compound, case, theory, remark, result
gaseous zirconium tetrabromide (ZrBr4), "Zr atom (bonded to 4 Br), isolated molecule", PBEsol ΔSCF on r2SCAN+rVV10 geometries, "its lab check passed, but lacked some of these elements; its calibration, in a metal, may not carry over; less sure for a transition metal in a compound", Zr 3d5/2 photoelectron peak position on a vacuum-referenced binding-energy scale calibrated with one experimental line 188.41 eV
(0001) surface of β-Si₃N₄ with NH₂ and NH coverages of 6.0 and 6.0 nm⁻², "Zr atom (in C4H14N3Zr; bonded to 3 N, and to 2 N of the surface) of the adsorbed product of the step N-Zr(NMe2)3* + NH3 → N-Zr(NH2)(NMe2)2* + HNMe2 (earlier: Zr(NMe2)4 binds at N-H and loses NMe2 as HNMe2), surface concentration Γ = 0.67 nm⁻²", r2SCAN ΔSCF on r2SCAN+rVV10 geometries, "its lab check passed, but had no case like this; its calibration, in a metal, may not carry over; the product may have lower forms; less sure for a transition metal in a compound", "Zr 3d5/2 binding energy (referenced to the vacuum level of the adsorbate-free surface, calibrated to one measured line) 184.18 eV"
bare amorphous InGaZnO₄ substrate, "Zr atom (bonded to 3 N and 5 C, and to O of the surface) of intact adsorbed ZrCp(NMe2)3, surface concentration Γ = 0.86 nm⁻²", HSE06 ΔSCF on r2SCAN+rVV10 geometries, "its lab check passed, but had no case like this; one small patch, and a learned potential made the glass; its calibration, in a metal, may not carry over; at best metastable, as a reacted form is lower; less sure for a transition metal in a compound", "Zr 3d5/2 binding energy (referenced to the vacuum level of the adsorbate-free surface, calibrated to one measured line) 186.84 eV"
α-cristobalite SiO2(101) with 4.9 single silanols per nm², "Zr atom (in C6H17N2OZr; bonded to 2 N and O, and to 2 O of the surface) of the adsorbed product of the step O-Zr(NEtMe)3* + H2O → O-Zr(NEtMe)2(OH)* + HNEtMe (earlier: Zr(NEtMe)4 binds at O-H and loses NEtMe as HNEtMe), coverage 0.61 per nm²", PBEsol ΔSCF on r2SCAN+rVV10 geometries, "its lab check passed, but had no case like this; its calibration, in a metal, may not carry over; the product may have lower forms; less sure for a transition metal in a compound", "Zr 3d5/2 binding energy (referenced to the vacuum level of the adsorbate-free surface, calibrated to one measured line) 186.00 eV"
"hydroxylated monoclinic ZrO2(-111), with 4.5 bridging OH per nm²", "surface Zr atom (bonded to 7 O, and to Cl of the adsorbate; 1.1 Å below the adsorbate-free surface's top heavy atom) beside reacted Si(nPr)Cl3 (split into C3H7Cl2Si (on O and Zr) and Cl (on Zr)), coverage 0.75 per nm²", r2SCAN ΔSCF on r2SCAN+rVV10 geometries, "its lab check passed, but had no case like this; its calibration, in a metal, may not carry over; other products may be lower; less sure for a transition metal in a compound", "Zr 3d5/2 binding energy (referenced to the vacuum level of the adsorbate-free surface, calibrated to one measured line) 186.43 eV"
"Ru(0001), with a quarter layer of O in hcp hollows (2×2)", "Zr atom (bonded to 4 Cl, and to O and Ru of the surface) of intact adsorbed ZrCl4, coverage 0.99 per nm²", PBEsol ΔSCF on r2SCAN+rVV10 geometries, "its lab check passed, but had no case like this; its calibration, in a metal, may not carry over; less sure for a transition metal in a compound", zirconium 3d5/2 electron binding energy below the Fermi level after calibration against a single experimental peak 180.64 eV
hydroxylated m-HfO₂(1̄11) slab with 2.3 singly coordinated and 2.3 bridge-bonded OH groups per nm² of surface, "Zr atom (in Cl3Zr; bonded to 3 Cl, and to 3 O of the surface) of the adsorbed product of the step O-H* + ZrCl4 → O-ZrCl3* + HCl, surface concentration Γ = 0.76 nm⁻²", r2SCAN ΔSCF on r2SCAN+rVV10 geometries, "its lab check passed, but had no case like this; its calibration, in a metal, may not carry over; the product may have lower forms; less sure for a transition metal in a compound", "Zr 3d5/2 binding energy (referenced to the vacuum level of the adsorbate-free surface, calibrated to one measured line) 187.22 eV"
"H/Si(100)-(2×1) (1 ML, one H per dimer atom)", "Zr atom (in Cl3Zr; bonded to 3 Cl, and to Si of the surface) of the adsorbed product of the step Si-H* + ZrCl4 → Si-ZrCl3* + HCl, surface concentration Γ = 0.85 nm⁻²", PBEsol ΔSCF on r2SCAN+rVV10 geometries, "its lab check passed, but had no case like this; its calibration, in a metal, may not carry over; the product may have lower forms; less sure, as electrons probably drifted into a level that the hole pulls down; less sure for a transition metal in a compound", "Zr 3d5/2 binding energy (referenced to the vacuum level of the adsorbate-free surface, calibrated to one measured line) 185.98 eV"
bare Rh(111) slab, "Zr atom (bonded to 3 N and 5 C) of intact adsorbed ZrCp(NMe2)3, surface concentration Γ = 1.01 nm⁻²", RPBE ΔSCF on r2SCAN+rVV10 geometries, "its lab check passed, but had no case like this; its calibration, in a metal, may not carry over; less sure for a transition metal in a compound", zirconium 3d5/2 electron binding energy below the Fermi level after calibration against a single experimental peak 180.44 eV
gaseous zirconium tetrafluoride (ZrF4), "Zr atom (bonded to 4 F), isolated molecular species", HSE06 ΔSCF on r2SCAN+rVV10 geometries, "its lab check passed, but lacked some of these elements; its calibration, in a metal, may not carry over; less sure for a transition metal in a compound", Zr 3d5/2 photoelectron peak position on a vacuum-referenced binding-energy scale calibrated with one experimental line 190.77 eV
bare Mo(110) slab, "Zr atom (bonded to 4 N) of intact adsorbed Zr(NMe2)4, surface concentration Γ = 0.89 nm⁻²", RPBE ΔSCF on r2SCAN+rVV10 geometries, "its lab check passed, but had no case like this; its calibration, in a metal, may not carry over; less sure for a transition metal in a compound", zirconium 3d5/2 electron binding energy below the Fermi level after calibration against a single experimental peak 179.72 eV
gaseous tetramethoxozirconium (Zr(OMe)4), "Zr atom (bonded to 4 O), isolated molecular species", r2SCAN ΔSCF on r2SCAN+rVV10 geometries, "its lab check passed, but lacked some of these elements; its calibration, in a metal, may not carry over; less sure for a transition metal in a compound", Zr 3d5/2 photoelectron peak position on a vacuum-referenced binding-energy scale calibrated with one experimental line 186.91 eV